Calculated properties

Task: estimate the PBEsol on r2SCAN geometries result for Zn on Ti's site in amorphous Ru50Ti50 (mean over sites) (remark: the same calculation in r2SCAN missed its lab check; a learned potential made the glass; only 1 site gave a value; sites were chosen for an easy hop of the host's atom).
Answer: activation energy of the vacancy hop relative to Ti's own (barrier difference less binding) -0.03 eV

Q: What does PBEsol on r2SCAN geometries give for Bi substituting for Ti in amorphous TiB₂ (mean over sites) (remark: not checked against measurements; a learned potential made the glass; some hops differ from the host atom's; only 2 sites gave a value; sites were chosen for an easy hop of the host's atom)?
A: The activation energy of the vacancy hop relative to Ti's own (barrier difference less binding) is -0.78 eV.

Task: estimate the DFT (r2SCAN) result for P on Ti's site in amorphous TiSi (mean over sites) (remark: not checked against measurements; a learned potential made the glass; other atoms move most in some hops; some hops don't start from their lowest state; some hops differ from the host atom's; sites were chosen for an easy hop of the host's atom).
Answer: activation energy of the vacancy hop relative to Ti's own (barrier difference less binding) -0.15 eV

Task: estimate the PBEsol on r2SCAN geometries result for Bi substituting for Ti in amorphous Ti₄₇N₃₃O₂₀ (mean over sites) (remark: not checked against measurements; a learned potential made the glass; only 1 site gave a value; sites were chosen for an easy hop of the host's atom).
Answer: activation energy of the vacancy hop relative to Ti's own (barrier difference less binding) -0.51 eV

Task: estimate the RPBE on r2SCAN geometries result for Ga on Ti's site in amorphous Ti42Si8N50 (mean over sites) (remark: not checked against measurements; a learned potential made the glass; other atoms move most in some hops; only 2 sites gave a value; sites were chosen for an easy hop of the host's atom).
Answer: activation energy of the vacancy hop relative to Ti's own (barrier difference less binding) -0.32 eV